Calculated properties

We ran LAK on r2SCAN geometries on an In atom (bonded to 5 O at 2.09 to 2.19 Å) in amorphous In-Zn oxide (In:Zn = 2:1) (defect-free, quenched sample 1) (remark: such values missed their lab check, which had only other elements; a learned potential made the glass; the sign means little, as η is near 1) and found that its ¹¹⁵In C_Q is -241 MHz.